DFT results

1. tetragonal Co2HoGe2 (#139): r²SCAN absorption of a small sphere in water (400 to 700 nm) 17 μm²/μm³, absorption of a small sphere in water (700 to 1350 nm) 8.4 μm²/μm³
2. cubic AlV6As (#200): r²SCAN absorption of a small sphere in water (400 to 700 nm) 10 μm²/μm³, absorption of a small sphere in water (700 to 1350 nm) 3.6 μm²/μm³
3. monoclinic ordered Ni2Ga0.5Al0.5 (#12): r²SCAN absorption of a small sphere in water (400 to 700 nm) 24 μm²/μm³, absorption of a small sphere in water (700 to 1350 nm) 5.7 μm²/μm³
4. monoclinic Au2PoS (#8): r²SCAN+rVV10 absorption of a small sphere in water (400 to 700 nm) 15 μm²/μm³, absorption of a small sphere in water (700 to 1350 nm) 2.0 μm²/μm³
5. tetragonal Al2Co3Mg (#123): r²SCAN absorption of a small sphere in water (400 to 700 nm) 23 μm²/μm³, absorption of a small sphere in water (700 to 1350 nm) 6.2 μm²/μm³
6. tetragonal ZnAu2Ta (#123): r²SCAN absorption of a small sphere in water (400 to 700 nm) 21 μm²/μm³, absorption of a small sphere in water (700 to 1350 nm) 4.2 μm²/μm³
7. orthorhombic Mo4VTi3 (#71): r²SCAN absorption of a small sphere in water (400 to 700 nm) 12 μm²/μm³, absorption of a small sphere in water (700 to 1350 nm) 4.0 μm²/μm³
8. TiNiPtGa (I-4m2): r²SCAN absorption of a small sphere in water (400 to 700 nm) 11 μm²/μm³, absorption of a small sphere in water (700 to 1350 nm) 3.4 μm²/μm³
9. tetragonal Ga4ZnAu3La2 (#115): r²SCAN absorption of a small sphere in water (400 to 700 nm) 19 μm²/μm³, absorption of a small sphere in water (700 to 1350 nm) 6.3 μm²/μm³
10. monoclinic Zn4Ag2Cu (#12): r²SCAN absorption of a small sphere in water (400 to 700 nm) 12 μm²/μm³, absorption of a small sphere in water (700 to 1350 nm) 2.3 μm²/μm³
11. orthorhombic ordered Ta0.5Nb1.5Ni (#42): r²SCAN absorption of a small sphere in water (400 to 700 nm) 12 μm²/μm³, absorption of a small sphere in water (700 to 1350 nm) 3.5 μm²/μm³
12. monoclinic Al3W (#12): r²SCAN absorption of a small sphere in water (400 to 700 nm) 6.2 μm²/μm³, absorption of a small sphere in water (700 to 1350 nm) 2.1 μm²/μm³
13. tetragonal CuY2Ca (#123): r²SCAN absorption of a small sphere in water (400 to 700 nm) 37 μm²/μm³, absorption of a small sphere in water (700 to 1350 nm) 7.5 μm²/μm³
14. orthorhombic In3Pt2Ba3 (#63): r²SCAN absorption of a small sphere in water (400 to 700 nm) 24 μm²/μm³, absorption of a small sphere in water (700 to 1350 nm) 7.8 μm²/μm³
15. hexagonal Sn3Ir2NiSc3 (#189): r²SCAN absorption of a small sphere in water (400 to 700 nm) 11 μm²/μm³, absorption of a small sphere in water (700 to 1350 nm) 4.0 μm²/μm³
16. ZrPd7Ge2 (I4/mmm): r²SCAN absorption of a small sphere in water (400 to 700 nm) 12 μm²/μm³, absorption of a small sphere in water (700 to 1350 nm) 3.8 μm²/μm³